Simulation summary

crystal; space group; theory; remark; result
Ir(111) deposited on B-type pentoxide-type Ta2O5(100); -; r2SCAN+rVV10; this method failed a lab check: a work of adhesion's change between two substrates; "W_sep 1.06 J m⁻²; min(W_sep, 2γ_metal) 1.06 J m⁻²; contact angle θ 129 deg"
TiAl3(101)/ZnO2H2(001); -; r2SCAN+rVV10; -; "shortest interatomic distance across the interface 1.86 angstrom; interface dipole -0.0164 eV"
NiTe2(0001)/ZnCN2(110) stack; -; r2SCAN+rVV10 with HSE06 band edges; this method failed a lab check: a barrier's change between two metals on one substrate; "Schottky barrier height for electrons 3.05 eV; Schottky barrier height for holes 1.87 eV"
InSb(110) on top of CaSc2O4(001); -; r2SCAN+rVV10 with HSE06 band edges; -; "valence band lineup (InSb measured from CaSc2O4) 2.81 eV; conduction band lineup (InSb measured from CaSc2O4) -2.30 eV"
Fe2TiGa; Fm-3m; r²SCAN; -; net spin moment 0.92 μB/atom
Dy(0001)/RbErS2(10-14) stack; -; r2SCAN+rVV10 with HSE06 band edges; "this method failed a lab check: a barrier's change between two metals on one substrate; 4f levels left out"; "Schottky barrier height for electrons 0.187 eV; Schottky barrier height for holes 2.98 eV"
InxGa1−xAs (x = 0.1875)/GaAs1−xPx (x = 0.5) grown on GaAs(001); -; HSE06 with spin–orbit coupling; -; "conduction band lineup (GaAs0.5P0.5 measured from In0.1875Ga0.8125As) 0.477 eV; valence band lineup (In0.1875Ga0.8125As measured from GaAs0.5P0.5) 0.223 eV; theoretical energy gap of In0.1875Ga0.8125As 1.03 eV; theoretical energy gap of GaAs0.5P0.5 1.73 eV"
NaI(100)/AlAs(100); -; r2SCAN+rVV10; -; "W_sep 0.315 J m⁻²; shortest interatomic distance across the interface 2.69 angstrom; interface dipole -0.475 eV"
VH2(111)/NiCl2(0001); -; r2SCAN+rVV10; -; "shortest interatomic distance across the interface 2.96 angstrom; interface dipole -0.565 eV"
F-43m LiZnN(110) on R3m BaTiO3(11-20), fit 2; -; r2SCAN+rVV10; -; "W_sep 1.24 J m⁻²; shortest interatomic distance across the interface 1.82 angstrom; interface dipole 0.504 eV"
ZnAs(010)/PbZrO3(011), lattice match 2; -; r2SCAN+rVV10; -; "W_sep 1.04 J m⁻²; shortest interatomic distance across the interface 1.92 angstrom; interface dipole 0.851 eV"
Fm-3m Na2O(110) on Ia-3 AgSbF6(110); -; r2SCAN+rVV10; -; "W_sep 1.54 J m⁻²; shortest interatomic distance across the interface 1.86 angstrom; interface dipole -2.30 eV"
CuBr(110)/BaSnO3(100), lattice match 3; -; r2SCAN+rVV10; -; "W_sep 0.629 J m⁻²; shortest interatomic distance across the interface 1.92 angstrom; interface dipole 0.608 eV"
1L-WS2 in contact with Y(10-10); -; r2SCAN+rVV10; -; "Wad (unrelaxed) 1.87 J m⁻²; interfacial spacing 2.00 angstrom; WF of the contact 3.49 eV; vacuum level with the sheet relative to that without it 1.01 eV"
ZnO/Mg0.375Cd0.0625Zn0.5625O on ZnO(0001); -; HSE06 with spin–orbit coupling; this method failed a lab check: barrier for holes; valence band lineup (ZnO measured from Mg0.375Cd0.0625Zn0.5625O) 0.322 eV
MgGeP2(110)/ZrS2(0001); -; r2SCAN+rVV10; -; "W_sep 0.261 J m⁻²; shortest interatomic distance across the interface 2.82 angstrom; interface dipole -0.182 eV"
MgAl2Se4 bilayer; -; r2SCAN+rVV10; this method failed a lab check: work of separation; work of separation W_sep 0.235 J m⁻²
Cmcm CrB(010) on P63/mmc Ru(10-10); -; r2SCAN+rVV10; -; "W_sep 5.75 J m⁻²; shortest interatomic distance across the interface 2.02 angstrom; work function difference (CrB minus Ru) 0.209 eV"
monolayer WSSe (S side down) on Ti(0001); -; r2SCAN+rVV10 with HSE06 band edges; "the sheet didn't stay whole; this method failed a lab check: a barrier's change between two contacts, against spectra"; "Schottky barrier height for electrons 0.744 eV; Schottky barrier height for holes 1.19 eV"
P42/mnm MnO2(110) on F-43m InP(100), fit 2; -; r2SCAN+rVV10; -; "shortest interatomic distance across the interface 2.14 angstrom; interface dipole 1.37 eV"
P63/mmc Ti(0001) on Fm-3m Rh2P(111); -; r2SCAN+rVV10; -; "W_sep 4.39 J m⁻²; shortest interatomic distance across the interface 2.26 angstrom; work function difference (Ti minus Rh2P) -0.0101 eV"
Au(111)/Cs2S3(110); -; r2SCAN+rVV10; this method failed a lab check: work of separation; W_sep 0.580 J m⁻²
W3Sb on amorphous ZrO2; -; r2SCAN with HSE06 band edges; "a learned potential made the glass; doubtful"; Schottky barrier height for holes 3.57 eV
film of NbSi2 on ZnTe(001); -; r2SCAN with HSE06 band edges; "this method failed a lab check: a barrier's change between two contacts on one III–V crystal; this method failed a lab check: a barrier's change between two nitrides or other such compounds on Si or Ge"; "Schottky barrier height for electrons 1.39 eV; Schottky barrier height for holes 0.572 eV"
NbGa3(001)/cubic ZnS(100); -; r2SCAN+rVV10; this method failed a lab check: work of separation; W_sep 1.68 J m⁻²
NiSi(001)/4H SiC(11-20) stack; -; r2SCAN+rVV10 with HSE06 band edges; this method failed a lab check: a barrier's change between two metals on one substrate; "Schottky barrier height for electrons 1.49 eV; Schottky barrier height for holes 1.65 eV"
YbPd(110)/AlF3(01-12), lattice match 2; -; r2SCAN+rVV10; -; "shortest interatomic distance across the interface 2.24 angstrom; interface dipole -2.99 eV"
In(110)/Ta4N5(001); -; r2SCAN+rVV10; -; "W_sep 1.15 J m⁻²; shortest interatomic distance across the interface 3.02 angstrom; work function difference (In minus Ta4N5) 1.39 eV"
LaOCl(001)/monoclinic Ga2O3(100); -; r2SCAN+rVV10; -; "W_sep 0.341 J m⁻²; shortest interatomic distance across the interface 2.71 angstrom; interface dipole -0.383 eV"
As2Te3(100)/SrTiO3(100); -; r2SCAN+rVV10; -; "W_sep 0.293 J m⁻²; shortest interatomic distance across the interface 2.98 angstrom; interface dipole -0.485 eV"
Mo2GaC(0001)/tetragonal ZrO2(101), lattice match 2; -; r2SCAN+rVV10; -; "shortest interatomic distance across the interface 2.12 angstrom; interface dipole 0.232 eV"
InAs/In0.5625Al0.4375As on In0.5625Al0.4375As(001); -; HSE06 with spin–orbit coupling; -; "conduction band lineup (In0.5625Al0.4375As measured from InAs) 0.600 eV; valence band lineup (InAs measured from In0.5625Al0.4375As) 0.361 eV; theoretical energy gap of InAs 0.325 eV; theoretical energy gap of In0.5625Al0.4375As 1.29 eV"